Computed values

[PBEsol] copper diselenide in P63/mmc, #194: formation energy = -0.08 eV/atom [experiment: CuSe2 (phase not stated): formation enthalpy = -41.2 kJ/mol (298 K)]
[r²SCAN] SrCa5Ag6 in P2/m: density of states within about 0.4 eV of the Fermi energy = 0.661 states/eV per atom
[r²SCAN] AuBa3, film with its surfaces parallel to the (11-20) planes, approximately 14 Å thick, with Cu on the outermost Au sites: work function φ = 2.37 eV
[r²SCAN] CoCuNi(110) surface in P4mm, #99, t_film = 3.5 Å: E_surf = 2.19 J/m^2
[HSE06] Hf4IrRu3(100) surface in I4/mmm, #139, t_film = 11.4 Å (remark: doubtful: it includes the strain energy of another functional's geometry): E_surf = 2.17 J/m^2
[HSE06] CrPd5P in P4/mmm: density of states within about 0.4 eV of the Fermi energy = 0.306 states/eV per atom, spin polarisation of the electronic states near the Fermi level = 46.18 %, maximum local spin moment = 3.722 μ_B
[PBEsol] Sn2Ge2TeSe3 in Cm: volume per atom = 25.1 Å³/atom
[HSE06] F4MgPd(010) surface in Cmmm, #65, t_film = 13.3 Å: work function φ = 6.16 eV